DFT results

When Sn substituting for In in AgInGeS4 (I-4) (1 in 5) is calculated with PBEsol, the maximum spin magnetic moment on a single atom is 0.154 μ_B.

When a 2D sheet of Ca<sub>2</sub>MnBr<sub>6</sub> (No. 12) (2-layer stack) is calculated with HSE06, the maximum spin magnetic moment on a single atom is 4.670 μ_B.

When a sheet of AgP2VS6 is calculated with r2SCAN (remark: not the ground state), the maximum spin magnetic moment on a single atom is 1.837 μ_B.

When S substituting for N in Ti3InN (R-3m) (1 in 7) is calculated with r2SCAN, the maximum spin magnetic moment on a single atom is 0.396 μ_B.

We ran HSE03 on the (110) face of Hf<sub>3</sub>MnIr<sub>2</sub> (No. 123) (film thickness 4.6 Å) and found that its maximum spin magnetic moment on a single atom is 3.957 μ_B.

We ran vdW-DF2 on Na3Mn2SbO6 (C2/m) and found that its maximum spin magnetic moment on a single atom is 4.384 μ_B.

When Zn substituting for In in InSn2Br5 (Fmmm) (1 in 4) is calculated with HSE06, the maximum spin magnetic moment on a single atom is 0.420 μ_B.

When CsVSSe<sub>2</sub> (No. 2) is calculated with r2SCAN, the maximum spin magnetic moment on a single atom is 1.030 μ_B.

We ran r2SCAN+rVV10 on rhodium on the titanium site (Rh<sub>Ti</sub>) in anatase TiO<sub>2</sub> (site fraction 1/10) (remark: doubtful: the run may have ended in a false, metastable or unconverged electronic or spin state) and found that its maximum spin magnetic moment on a single atom is 0.551 μ_B.

When Fe4Al3Ge (P4/mmm) is calculated with r2SCAN, the maximum spin magnetic moment on a single atom is 1.011 μ_B.

When DySI (No. 59) is calculated with BEEF-vdW (remark: not the ground state), the maximum spin magnetic moment on a single atom is 4.696 μ_B.

We ran HSE12 on Ag<sub>2</sub>Cr<sub>2</sub>SiS<sub>6</sub> (No. 12) (remark: not the ground state) and found that its maximum spin magnetic moment on a single atom is 2.964 μ_B.

We ran HISS on KTlInTiCl<sub>6</sub> (No. 146) and found that its maximum spin magnetic moment on a single atom is 0.890 μ_B.

When serrabrancaite (H<sub>2</sub>MnPO<sub>5</sub>) is calculated with PBEsol (remark: not the ground state), the maximum spin magnetic moment on a single atom is 3.318 μ_B.

We ran rVV10 on Se substituting for I (site 2 of 4) in MoI3 (Pmmn) (1 in 24) (remark: doubtful: this method may have relaxed the cell to another structure than the given one) and found that its maximum spin magnetic moment on a single atom is 1.840 μ_B.

We ran MGGAC on ZrVAt<sub>6</sub> (No. 162) and found that its maximum spin magnetic moment on a single atom is 2.599 μ_B.

We ran HISS on the (100) surface of EuFeO3 (Pnma) (5.3 Å film) (remark: not the ground state) and found that its maximum spin magnetic moment on a single atom is 5.986 μ_B.

We ran r2SCAN on iridium on the cobalt site (Ir<sub>Co</sub>) in CsCl-type ScCo (site fraction 1/16) and found that its maximum spin magnetic moment on a single atom is 1.077 μ_B.

We ran HSE06 on cobalt on the gallium site (Co<sub>Ga</sub>) in a sheet of ordered In<sub>0.5</sub>Ga<sub>0.5</sub>S<sub>0.5</sub>Te<sub>0.5</sub> (site fraction 1/9) and found that its maximum spin magnetic moment on a single atom is 2.533 μ_B.

We ran r2SCAN on a neutral O vacancy (site 3 of 5) in ScAgH4Cr2O10 (P-1) (36-atom cell) (remark: doubtful: differences from other cells or methods may come from unequal k-meshes, smearings or other settings) and found that its maximum spin magnetic moment on a single atom is 0.934 μ_B.

We ran HSE06 on La<sub>2</sub>Mo<sub>2</sub>O<sub>7</sub> (No. 141) and found that its maximum spin magnetic moment on a single atom is 1.372 μ_B.

We ran WC on Sr<sub>2</sub>MnAsO<sub>6</sub> (No. 87) and found that its maximum spin magnetic moment on a single atom is 3.443 μ_B.

When a (101̄0)-oriented surface of Cs₂I₆U (P3̄m1, no. 164) (7.1 Å thick film) is calculated with r2SCAN, the maximum spin magnetic moment on a single atom is 2.073 μ_B.

When nitrogen on the oxygen site (N<sub>O</sub>) (6-fold site) in Rb<sub>2</sub>LaNb<sub>2</sub>O<sub>7</sub>Cl (No. 123) (with 14.3% nitrogen) is calculated with PBEsol (remark: doubtful: differences from other cells or methods may come from unequal k-meshes, smearings or other settings), the maximum spin magnetic moment on a single atom is 0.737 μ_B.

When MgAg<sub>2</sub>MnO<sub>4</sub> (No. 10) is calculated with PBEsol, the maximum spin magnetic moment on a single atom is 2.741 μ_B.

We ran PBEsol on chromium on the tantalum site (Cr<sub>Ta</sub>) in Ta<sub>2</sub>O<sub>5</sub> (No. 59) (with 6.25% chromium) (remark: doubtful: differences from other cells or methods may come from unequal k-meshes, smearings or other settings) and found that its maximum spin magnetic moment on a single atom is 0.825 μ_B.

When CsVS<sub>2</sub> (No. 15) is calculated with r2SCAN+SOC, the maximum spin magnetic moment on a single atom is 0.002 μ_B.

When V substituting for Hf in HfZr2SnSe8 (P-3m1) (1 in 4) is calculated with HSE06+D3(BJ), the maximum spin magnetic moment on a single atom is 1.209 μ_B.

When nickel on the bismuth site (Ni<sub>Bi</sub>) in rhombohedral Bi<sub>2</sub>Se<sub>3</sub> (site fraction 1/14) is calculated with rVV10, the maximum spin magnetic moment on a single atom is 0.686 μ_B.

When the (010) face of monoclinic La<sub>2</sub>MnNiO<sub>6</sub> (film thickness 8.1 Å) is calculated with HSE06, the maximum spin magnetic moment on a single atom is 2.802 μ_B.

When Sr2CrNbO6 (Fm-3m) is calculated with WC (remark: not the ground state), the maximum spin magnetic moment on a single atom is 2.442 μ_B.

When the (010) surface of M-type GdTaO4 (C2/c) (16.5 Å film) is calculated with EV93, the maximum spin magnetic moment on a single atom is 6.757 μ_B.